Calculated properties

HfGe2 in #63
functional: DFT (r2SCAN)
highest phonon frequency ω_max: 246 cm-1
average phonon frequency ⟨ω⟩: 154 cm-1
Debye temperature ΘD based on the mean phonon frequency ⟨ω⟩: 296 K
max. phononic bandgap width: 0 cm-1
vibrational zero-point energy: 28.7 meV atom⁻¹
constant-volume specific heat capacity at 298 K: 0.220 J g⁻¹ K⁻¹

IrSbTe in #198
functional: DFT (r2SCAN)
Ir RMS displacement per axis at 0 K: 0.027 Å
Sb RMS displacement per axis at 0 K: 0.031 Å
Te RMS displacement per axis at 0 K: 0.031 Å

BaYAgSe3 in #63, free holes
functional: r2SCAN+SOC
peak thermoelectric power factor per relaxation time at 300 K for a thermopower magnitude of 100 μV/K or more: 4.3 ×10¹⁰ W/(m K² s)

AlSiAsSe in #156, absolute temperature 600 K
functional: r2SCAN+rVV10
a-axis lattice thermal conductivity of a single 100 nm grain: 11 W/mK
b-axis lattice thermal conductivity of a single 100 nm grain: 11 W/mK
κL ∥ c (within one 100 nm grain): 0.60 W/mK

MgTi2O5 in #36
functional: DFT (r2SCAN)
na: 2.206
index of refraction for b-polarized light: 2.153
index of refraction for c-polarized light: 2.276
observed: MgTi2O5 (Cmcm): refractive index 2.19 (at 589 nm, middle principal value)

Cu4Mo5O17 in #2
functional: DFT (r2SCAN)
optical dielectric constant: 8.89
lattice contribution to the static dielectric constant: 8.26
refractive index n: 2.98
birefringence Δn: 0.361
sub-bandgap reflectance: 0.248
high-frequency polarizability α∞: 54.0 Å³ per formula unit

SrScO(BO3) in Pnma
functional: DFT (r2SCAN)
distance to the convex hull: 31 meV atom⁻¹
energy of cohesion: 6.65 eV atom⁻¹
calculated density: 3.93 g/cm^3

spinel Y2MgS4, absolute temperature 300 K
functional: DFT (r2SCAN)
3rd-order/2nd-order force ratio in percent for thermal displacements with classical statistics: 19
four-phonon share of heat-carrying phonon scattering in per cent: 7
coherence contribution to lattice thermal conductivity in percent: 3